Crystal; Space group; Case; Theory; Remark; Result; measured
cubic Si; Fd-3m; Ti on Si's site at the intrinsic stacking fault on (111), q = 0, with respect to the same defect in the bulk; PBEsol on rescaled r²SCAN geometries (VASP); not checked against measurements; "site energy (0.4 Å from the fault's middle, in hexagonal stacking) -0.088 eV; site energy (2.8 Å from the fault's middle, in hexagonal stacking) -0.053 eV"; -
Pt(MeCp)Me3 adsorbed on bare Rh(111); -; intact molecule, surface coverage 1.01 nm^-2; rev-vdW-DF2; partly dissociated, with a bond stretched by over 18%; shortest bond from adsorbate Pt to surface Rh 2.60 Å; -
gaseous HfH(NMe2)2; -; name: bis(dimethylamido)hydridohafnium; ωB97M-V//ωB97X-D3(BJ); -; "Hf 5d share of the extra electron's orbital in the relaxed anion 52 %; Hf 6s share of the extra electron's orbital in the relaxed anion 33 %; share of the extra electron's orbital in the relaxed anion that lies outside the free atoms' occupied shells 10 %; root-mean-square radius of the extra electron's orbital in the relaxed anion 2.4 Å"; -
Ru; -; -; RPBE; -; "lattice constant a 2.7345 Å; lattice constant c 4.3121 Å"; a = 2.7, c = 4.27 Å (hcp, 293 K)
the aqueous equilibrium [Zn(H2O)6]²⁺ + C3H5NO2S²⁻ ⇌ [Zn(C3H5NO2S)(H2O)2] + 4 H2O; -; ligand, in any protonation state: L-cysteinate; LC-ωPBE-D3(BJ)/SMD//B3LYP-D4 with no outer waters; "the same calculation in ωB97M-V/SMD missed its lab check; the method's mean absolute error on like measurements is 8.8 log units"; log10 of the binding constant at 25 °C 31.0; -
aqueous cleavage of the Si-O bond of C8H24O4Si4 (SMILES C[Si]1(C)O[Si](C)(C)O[Si:1](C)(C)[O:2][Si](C)(C)O1, between its mapped atoms) by acid hydrolysis with H3O⁺; -; explicit solvation by 3 further H2O, 1 mol dm⁻³ etchant, by an associative mechanism; B3LYP-D4/C-PCM; "this method missed its lab check; probably too high, as the hydronium must stay beside the bond"; Gibbs energy rise at 25 °C (between the two points that set ωB97M-V's barrier) 105.4 kJ/mol; -
tetragonal MoSi2; I4/mmm; C11b crystal, stretched in the [100] direction, cell otherwise free to relax; r²SCAN; -; "lowest phonon frequency (over a small supercell's wavevectors without the translations, negative if imaginary, at 10% tensile strain) 3.87 THz; lowest phonon frequency (over a small supercell's wavevectors without the translations, negative if imaginary, at 12.5% tensile strain) 2.77 THz"; -
isolated neutral B–Os diatomic system; -; lowest-energy state found, separate α and β spatial orbitals; scalar-relativistic Hartree-Fock; unlike r2SCAN's; "net number of unpaired spins (1.2 Å apart) 3; net number of unpaired spins (1.3 Å apart) 3; net number of unpaired spins (1.4 Å apart) 3"; -
gas-phase reaction Sb(iBu)3 → SbH(iBu)2 + Me2C=CH2; -; -; transition-state theory on PBE0-D3(BJ); not checked against measurements; "log10 of the high-pressure rate constant in s⁻¹ (200 °C) -13.3; log10 of the high-pressure rate constant in s⁻¹ (300 °C) -8.5; log10 of the high-pressure rate constant in s⁻¹ (400 °C) -5.1"; -
Σ19 (116)[1-10] symmetric tilt grain boundary in CsCl-type IrAl; -; -; LAK + Landauer transport; the same calculation in r2SCAN missed its lab check on pure metals' clean boundaries; "specific resistance 7.12 fΩ m²; mean electron reflection probability 67.1 %; Landauer conductance per area 0.09423 ×10¹⁵ S/m²"; -
the reaction CH3CCHC(CH3)O* + O* → CH3CCHC(CH2)O* + OH* on Mo(110); -; -; harmonic transition-state theory on r²SCAN+rVV10//rev-vdW-DF2; the same calculation in rev-vdW-DF2 missed its lab check on barriers; "log10 of the forward rate constant in s⁻¹ (200 °C, per site at unit coverages) -0.7; log10 of the forward rate constant in s⁻¹ (300 °C, per site at unit coverages) 1.6; log10 of the forward rate constant in s⁻¹ (400 °C, per site at unit coverages) 3.3; log10 of the backward rate constant in s⁻¹ (300 °C, per site at unit coverages) 6.2"; -
cubic Al3Sc; Pm-3m; He trapped at a vacancy of Al; r²SCAN; not checked against measurements; "log10 of the vacancies per host atom needed to trap half of the He (100 °C) -24.4; log10 of the vacancies per host atom needed to trap half of the He (400 °C) -14.0; log10 of the vacancies per host atom needed to trap half of the He (800 °C) -9.2"; -